DFT results

Within MS2, TiMo3As8 in Pm is found to have an average DOS within approximately ±0.4 eV of the Fermi level of 0.416 states/eV per atom. orthorhombic Cs3VO4 in #44 (constrained to the Cs3TaO4 lattice) was studied in HSE, where its mean nearest-neighbor separation equals 2.165 angstrom and its average of the 4 shortest interatomic distances from the V site equals 1.717 angstrom. orthorhombic HfTa4 in #69 was studied in rMS-RPBEl, where its average DOS within approximately ±0.2 eV of the Fermi level equals 1.459 states/eV per atom. tetragonal Sc4BSb2 in #139 was studied in GGA-PBEsol, where its atomic volume equals 21.3 Å^3/atom. Within optPBE-vdW, tetragonal Fe4CoNi15 in #123 is found to have an average DOS within approximately ±0.4 eV of the Fermi level of 1.020 states/eV per atom, a degree of spin polarisation around EF of -65.25 % and a max. atomic spin moment ms of 2.804 μB. tetragonal K2SeCl4I2 in #139 was studied in r²SCAN, where its formation enthalpy equals -1.12 eV/atom. Within SevenNet-l3i5 (machine-learned potential), tetragonal HfZrTi2Fe2Ru2 in #115 is found to have a formation enthalpy of -0.53 eV/atom. Within r²SCAN, CoPt2Ni8 in C2/m is found to have an atomic volume of 11.5 Å^3/atom. Within PET-OMat-S (machine-learned potential), cubic CePt4In in #216 is found to have an atomic volume of 18.8 Å^3/atom. orthorhombic KAsS3 in #71 was studied in r²SCAN, where its CBM effective mass equals 0.85 mₑ. Within GFN1-xTB (tight binding), rhombohedral Ga3AlAs3Sb in #160 (biaxially strained by +1.2% in the (0001) plane) is found to have an E_strain of 2.458 meV per atom and an average in-plane normal stress (+ tensile, − compressive) of 1.309 GPa. Within PET-OMAD-S (machine-learned potential), Si-VII (remark: doubtful: it includes the strain energy of another functional's geometry) is found to have a total-energy difference E − E_Pm-3m of 133.1 meV per atom.